First-principles data

formula & symmetry & functional & result \\
\hline
ZnPtPd14 & P4/mmm & r²SCAN + SOC & orbital moments (spins along [110], Pt) 0.193 μB \\
LaCrRuP2 & I-4m2 & r²SCAN + SOC & orbital moments (spins along c, Cr) 0.007 μB; orbital moments (spins along c, Ru) 0.007 μB; orbital moments (spins along a, Cr) 0.008 μB \\
RuMnHf2 & P4/mmm & r²SCAN + SOC & orbital moments (spins along c, Hf) -0.034 μB; orbital moments (spins along c, Mn) -0.027 μB; orbital moments (spins along c, Ru) 0.005 μB; orbital moments (spins along a, Hf) -0.046 μB; orbital moments (spins along a, Ru) 0.015 μB \\
Mo2FeKO8 & P-3m1 & r²SCAN + SOC & orbital moments (spins along a, Fe) 0.010 μB; orbital moments (spins along [0.50 1 0.08], Fe) 0.010 μB \\
Al2CoFe2B2 & Cmmm & r²SCAN + SOC & orbital moments (spins along a, Fe) 0.028 μB; orbital moments (spins along a, Co) 0.026 μB; orbital moments (spins along b, Fe) 0.019 μB; orbital moments (spins along b, Co) 0.024 μB \\
CoNi2Rh & Ama2 & r²SCAN + SOC & orbital moments (spins along a, Rh) 0.067 μB; orbital moments (spins along c, Rh) 0.065 μB \\
orthorhombic FeYO3 & - & r²SCAN + SOC & orbital moments (spins along c, Fe) 0.017 μB; orbital moments (spins along b, Fe) 0.017 μB \\
Mn2Mo & Fd-3m & r²SCAN + SOC & orbital moments (spins along a, Mn) 0.008 μB; orbital moments (spins along b, Mn) 0.011 μB \\